Calculated properties

r2SCAN+rVV10 run on threefold-coordinated Si atom bonded to one Ge, one O and one Si near the interface of SiO2 with Si0.5Ge0.5(001) pseudomorphically strained to Si, 0.7 Å into the Si0.5Ge0.5 from interface 2, total charge 0, reaction: Si-H + H′2 → Si-H′ + HH′ (remark: one path at one site in one model; the products have a lower arrangement; the same calculation in HSE06 missed its lab check) finished: reverse activation energy = 1.38 eV
r²SCAN run on amorphous indium gallium oxide with an atomic In:Ga ratio of 2:1, In atom (bonded to 4 O; 3.25 Å from the defect) at an O vacancy holding one H (charge -1; as H on metal; the missing O was bonded to 3 In and 1 Ga; nearest metals In at 1.9 Å, Ga at 2.1 Å, In at 2.1 Å, In at 2.6 Å and In at 3.3 Å) (remark: not checked against measurements; a learned potential made the glass; the structure isn't a minimum in HSE06; it may ionize in a larger cell; metals trap two of the electrons, and in HSE06 such forms are almost never as stable as charge +1; without the cell's charged background, about 0.2 eV higher per unit of positive charge; with the core hole its sign may differ) finished: initial-state In 1s core-level shift (CLS) from the mean In binding energy in the defect-free film = 0.56 eV, initial-state In 1s core-level binding energy shift relative to the same atom in the defect-free structure = 0.26 eV
PBE0-D3(BJ) on r2SCAN+rVV10 geometries run on a-SiO_x with x = 1.5 (simulation cell: Si44O66), one N2 molecule, at one cell's bottleneck, in a ring of 6 Si and 6 O atoms, centred 1.96 Å from the nearest atom of the undisturbed glass, closest contact N to O 2.44 Å (remark: not checked against measurements; the glass is a bond-switching model) finished: percolation barrier for permeation through the glass, measured from the free gas = 1.71 eV, Ea for diffusion (highest transition state on the easiest route through the glass vs. the most stable site) = 2.04 eV
harmonic transition-state theory on r2SCAN+rVV10//rev-vdW-DF2 run on the reaction WOF4* → WF4* + O* on Si-terminated tetragonal WSi2(112) precovered with 6.4 Cl per nm², 1.24 nm² cell (remark: the same calculation in rev-vdW-DF2 missed its lab check on clean surfaces' barriers; the layer has a lower arrangement that the search missed; the saddle has no imaginary mode on a rigid slab; the surface itself rearranges; may include a further rebuilding of the surface; may be too fast, as any rise to the separated fragments isn't counted) finished: decadic logarithm of the reactive sticking coefficient at 300 °C in the absence of blocking by the layer = -16.0
PBEsol on r2SCAN geometries run on IrO2 (P42/mnm), dissolved Cr, rich limits set by the pure elements or spontaneous vacancies, ignoring other compounds (remark: the same calculation in r2SCAN missed its lab check) finished: equilibrium Ea for Ir-vacancy-assisted diffusion from the ground-state site, Ir-rich = 7.31 eV, equilibrium activation energy for diffusion by the Ir vacancy mechanism, relative to its most stable site (O-rich limit) = 4.66 eV
r²SCAN run on zinc blende BeO doped with 50% Zn on the cation sites, σ = 0, single SQS configuration, Be24Zn24O48 (remark: not checked against measurements) finished: ΔE relative to wurtzite = 11.6 meV per formula unit
PBEsol on rescaled r2SCAN geometries run on RuO2 (P42/mnm), B migration by the interstitial mechanism (remark: not checked against measurements; run without spin, though r2SCAN would give the crystal moments) finished: migration energy Em along [001] excluding zero-point energy = 1.33 eV, diffusion barrier along [001] with r2SCAN zero-point correction = 1.29 eV
r²SCAN run on Bi atom dissolved interstitially in amorphous La2O3, total cell charge +1, mean over cells of the lowest-energy site (remark: this method missed its lab check; a learned potential made the glass) finished: minimum interatomic distance to Bi = 2.20 Å
HSE06 run on interstitial O near the interface of SiO2 on Si(111), 2.9 Å into the amorphous SiO2 from interface 1, bonded to 1 O + 1 Si at charge 0, bonded to 2 Si at charge -2 (remark: one site in one model; shallow levels aren't counted; includes a wider rearrangement of the stack) finished: thermodynamically stable charge state with the Fermi level at the Si valence band maximum = 0.00 e, charge state of lowest formation energy at the Si conduction band minimum = -2 e
LAK on r2SCAN geometries run on amorphous indium gallium oxide with an atomic In:Ga ratio of 1:1, In atom (bonded to 7 O; 3.31 Å from the defect) at an O vacancy (charge +2; the missing O was bonded to 2 In and 1 Ga; nearest metals In at 1.9 Å, In at 2.3 Å, Ga at 2.6 Å, Ga at 3.1 Å and In at 3.2 Å) (remark: such values missed their lab check, which had only other elements; a learned potential made the glass) finished: nuclear quadrupole interaction constant C_Q(¹¹⁵In) = -99 MHz
PBEsol run on H diffusion along the coincidence interface of Ru(0001) with Ti(0001), surface cell ratio 16:13, misorientation 13.9°, Ti strain ε1 = 2.2%, ε2 = 2.2% (remark: the same calculation in r2SCAN missed its lab check; an idealized interface; metastable, as the host can rebuild around the defect) finished: substitutional hydrogen energy relative to the most stable hydrogen state there = 2.38 eV
HSE06 run on β-Ga2O3 (No. 12), calcium–vacancy defect pair (Ca_Ga–V_O), charge 0, spin 1/2, on the O site with 3 Ga at a mean 1.91 Å and the Ga site with 6 O at a mean 2.00 Å, about C1 symmetry, nucleus: O with 3 Ga at 1.83 to 1.96 Å, 3.26 Å from the atom with the most spin (remark: this charge is never the stable one) finished: isotropic part of the ¹⁷O hyperfine tensor = -12.5 MHz, uniaxial hyperfine constant b of the oxygen-17 nucleus (A∥ = a + 2b) = -2.04 MHz, ¹⁷O quadrupolar coupling constant CQ = 4.89 MHz, quadrupole asymmetry parameter = 0.42, spin-up minus spin-down electron count in the atom's Voronoi cell = 0.024 electrons, s-orbital spin population in the atom's PAW sphere = 0.002 electrons
CCSD(T)//ωB97X-D3(BJ) run on the gas-phase protolysis Al(CH3O)(CH3)Cl + CH3OH → Al(CH3O)2Cl + CH4 (remark: the same calculation in ωB97M-V missed its lab check on activation energies) finished: enthalpy barrier at 298 K with respect to the free reactants on the singlet potential energy surface = -10.5 kJ/mol
r2SCAN on HSE06 geometries run on 3C-SiC, gold-on-silicon substitution (Au_Si), 3C polytype, charge 0, spin 3/2, about Td symmetry, nucleus: Si with 4 C at 1.88 to 1.89 Å, 5.34 Å from the atom with the most spin, mean of 12 alike (remark: the isotropic part lacks core polarization) finished: ²⁹Si isotropic hyperfine coupling constant = 0.81 MHz, ²⁹Si dipolar hyperfine coupling T (A∥ = a_iso + 2T) = -0.12 MHz
ωB97X-D3(BJ) run on the gas-phase ligand exchange TiBr4 + Ga(CH3)3 → Ti(CH3)Br3 + Ga(CH3)2Br finished: interatomic distance R(Ti-C) of the newly created bond in the first product = 2.01 Å, Mayer bond order of the new Ti-C bond in the first product = 1.23, charge on Ti in the first product from Hirshfeld population analysis = 0.37 e, r(Ga–Br) for the bond formed in the second product = 2.31 Å, Mayer bond order of the new Ga-Br bond in the second product = 1.02, Ga Hirshfeld charge (product 2) = 0.50 e
r²SCAN run on amorphous In-Ga oxide (In:Ga = 1:2), O atom (bonded to 2 In and 1 Ga; 3.40 Å from the defect) at an O vacancy (charge 0; the missing O was bonded to 2 In and 2 Ga; nearest metals In at 1.8 Å, Ga at 2.1 Å, Ga at 2.1 Å, In at 2.6 Å and Ga at 3.3 Å) (remark: such values missed their lab check; a learned potential made the glass) finished: ¹⁷O quadrupole coupling constant (C_Q) = 5.74 MHz, η (EFG) = 0.58
PBEsol run on amorphous SiO2 with 4.1 OH per nm², band of the O-H stretch of OH bonded to Si (2 modes per cell) at the reacting site before the step O-H* + Si(nPr)(OMe)3 → O-Si(OMe)3* + C3H8, 1.5 nm² cell (remark: not checked against measurements; one small patch, and a learned potential made the glass; rough, from few k-points) finished: infrared band strength per cell, summed over the two in-plane axes = 160 km/mol
HSE06 run on wurtzite GaN (No. 186), iron–fluorine defect pair (Fe_Ga–F_i), overall spin moment 3 μB when the defect charge is +1, 4 μB when it is 0, metastable arrangement when it is 0 (remark: the same atoms are lower as another defect; may be a broken-symmetry spin state; the pair isn't bound at some charges) finished: mass-weighted structural difference ΔQ = (Σ mi ΔR_i²)^½ between charge states +1 and 0 = 2.34 amu^½ Å, ΔR_max between charge states +1 and 0 = 0.32 Å
HSE06 on r2SCAN geometries run on amorphous 1:3:2 indium-gallium-zinc oxide, O atom (bonded to 3 Ga; 1.80 Å from the defect) at an O vacancy (charge 0; the missing O was bonded to 3 Ga; nearest metals Ga at 1.6 Å, Ga at 2.5 Å, Zn at 2.6 Å, Ga at 2.6 Å and Ga at 3.3 Å) (remark: such values missed their lab check; a learned potential made the glass) finished: ¹⁷O quadrupole coupling constant (C_Q) = 5.62 MHz
rev-vdW-DF2 run on atomic Al adsorbed on Al-terminated Al3Ti(110) precovered with 10.7 C per nm², cell cross-section 1.4 nm^2 (remark: the surface itself rearranges; the layer rearranges into a lower form than its reference; the layer has a lower arrangement that the search missed; may include a further rebuilding of the surface) finished: shortest bond between an Al atom of the adsorbate and an Al atom of the surface = 2.63 Å, shortest Al–Ti bond length between adsorbate and surface = 3.15 Å
RPBE//rev-vdW-DF2 run on SiH3Cl* on Mo3Si(110) (Si-terminated) with 8.9 Cl per nm² pre-adsorbed, cell cross-section 1.35 nm^2 (remark: the same calculation in rev-vdW-DF2 missed its lab check on clean surfaces; it binds differently on the clean surface) finished: weakening of adsorption relative to the clean surface (positive if weaker) = 0.97 eV
r2SCAN on r2SCAN+rVV10 geometries run on am-HfO2 with a surface OH concentration of 6.7 per nm², surface O atom (bonded to 2 Hf, and to Si of the adsorbate; 1.3 Å below the adsorbate-free surface's top heavy atom) beside intact adsorbed SiMeCl3, 0.84 nm⁻² coverage (remark: one small patch, and a learned potential made the glass; at best metastable, as a reacted form is lower; a bond of the surface opens) finished: Q_Bader of O (ground state) = -1.50 e, final-state Bader charge of O, including the core-hole charge = -0.89 e
r²SCAN run on Ta4N5 (I4/m), Ir on Ta's site (remark: not checked against measurements) finished: dissolution energy of Ir with elemental bulk Ir and Ta as reference states = 5.40 eV
ωB97M-V with measured sublimation enthalpies and rev-vdW-DF2's formation energy of the solid run on 1:1 reaction of gaseous Co2(CO)8 and SiH2I2 yielding solid Co2Si plus 8 CO and 2 HI in the gas phase (remark: this method missed its lab check) finished: ΔH(298 K) of reaction = 0.43 eV
rev-vdW-DF2 + harmonic transition-state theory run on N out-diffusion at the stepped Rh(211) surface, N coverage 5.6 atoms/nm² (4 per cell), most weakly bound atom moving from its most stable subsurface site (depth ≤ 2.15 Å) to its most stable surface site, the rest staying adsorbed (remark: not checked against measurements) finished: log₁₀(k/s⁻¹) at 200 °C = 10.6, log₁₀(k/s⁻¹) at 300 °C = 11.1, log₁₀(k/s⁻¹) at 400 °C = 11.4
DD-PBE0 on HSE06 geometries run on wurtzite AlN (P63mc), Be on Al's site next to Zr on Al's site, charge +1, spin 1/2, about C1 symmetry, nucleus: Al with 4 N at 1.87 to 1.90 Å, 1.89 Å from the atom with the most spin, the lower in isotropic coupling's size of 2 such finished: ²⁷Al quadrupolar coupling constant = 5.13 MHz, spin-up minus spin-down electron count in the atom's Voronoi cell = -0.002 electrons
r²SCAN run on AuAl2 (No. 225), magnesium-on-gold substitution (Mg_Au), chemical potentials bounded by the elemental phases or spontaneous vacancy formation, competing compounds not considered (remark: not checked against measurements) finished: solution energy of Mg under Au-rich conditions, relative to bulk Mg = 3.16 eV, solution energy of Mg under Al-rich conditions, relative to bulk Mg = 1.70 eV
HSE06 run on β-Si3N4 (No. 176), phosphorus–vacancy defect pair (P_Si–V_N), N site type: 3 × Si at mean 1.74 Å, spin polarization 0 μB at q = +2 and 1 μB at q = +1 (remark: one charge is never the lowest (negative U)) finished: mass-weighted structural difference ΔQ = (Σ mi ΔR_i²)^½ between charge states +2 and +1 = 5.89 amu^½ Å, ΔR_max between charge states +2 and +1 = 0.95 Å
ωB97M-V//ωB97X-D3(BJ) run on prereaction complex for gas-phase formation of V(CH3O)Cl3 and HCl from VCl4 and CH3OH by protonolysis, multiplicity = 2 (remark: not checked against measurements) finished: enthalpy relative to the separated reactants at 298 K = -47.7 kJ/mol
PBEsol on r2SCAN geometries run on Pd substituting for Ru in amorphous Ru37Ta37N26, arithmetic mean over sites (remark: not checked against measurements; a learned potential made the glass; some hops end in hardly any well; only 2 sites gave a value; sites were chosen for an easy hop of the host's atom) finished: migration barrier into a neighboring Ru vacancy = 0.83 eV, ΔQ relative to Ru self-diffusion (ΔEm − Eb, vacancy mechanism, Eb > 0 for attraction) = -0.60 eV
PBEsol on rescaled r2SCAN geometries run on W2N (No. 141), suspended (101)-oriented film, 0.75 nm in thickness,, 12 atomic layers thick, W termination on both surfaces, each cut 0.94 Å above the underlying N/W plane (remark: functionals differ widely on its moments) finished: max. site magnetic moment = 0.00 μB
r2SCAN+rVV10 run on MgCp2 adsorbed on hydroxylated bixbyite In2O3(111), with 3.4 bridging OH per nm², intact molecule, surface coverage 0.56 nm^-2 (remark: partly dissociated, with a bond stretched by over 18%; a bond of the surface opens) finished: slab deformation energy = 1.12 eV, adsorbate distortion energy = 1.68 eV, E_int between the deformed adsorbate and surface = -4.27 eV, non-local dispersion part of the adsorption energy = -0.55 eV